First-principles data

formula & symmetry & case & expt. & theory & remark & calculated bandgap [eV] \\
\hline
I2 Mg1 O2 Sr2 & C2/m & ε_biax = -1% in the (001) plane & - & HSE06 & - & 4.5 \\
Al1 Ir2 Pt3 & Cmmm & - & - & HISS & - & 0.0 \\
KInS2 & Pna21 & - & - & LDA & - & 1.9 \\
Ge1 Sc2 Se1 & Pmmn & - & - & SOGGA & - & 0.0 \\
LaMnGe & Pmmn & spins up-down-up-down & - & HISS & - & 0.0 \\
In1 Nb2 O6 & C2/m & at 8 GPa & - & PBEsol+DMFT & - & 0.0 \\
Mg2 O4 Si1 & P-3m1 & [1-100] axis strained uniaxially by -0.75% & unstrained Mg2 O4 Si1 (forsterite, olivine, Pnma): band gap = 8.8 eV (approximate) & r²SCAN & - & 5.7 \\
Ge1 Pb3 Se4 & R-3m & - & - & HSE06 & - & 0.6 \\
Br1 O1 Tl1 & Pmmn & - & - & DSH & - & 2.1 \\
Bi3 P1 Te6 & R3m & - & - & r2SCAN+rVV10 & - & 0.3 \\
In8 P7 Sb1 & P-4m2 & - & - & evGW0@r2SCAN & - & 1.0 \\
Cd1 Hf1 O3 & R-3 & with the lattice vectors of ZnHfO3 & - & HSE06 & - & 5.2 \\
F1 H11 Y4 & Cm & with the lattice vectors of La4H11F & - & HSE06 & doubtful: a control may not isolate what it is meant to, or may not be quite as described & 1.6 \\
B1 C1 In2 Ni2 Rh4 & I4/mmm & - & - & HSE06 & - & 0.0 \\
In3NAs2 & P3m1 & at 3 GPa & - & HSE06 & - & 0.0 \\
S2 Sb1 Sn1 Y4 & P2/m & ε_biax = -2.4% in the (010) plane & - & HSE06 & - & 0.0 \\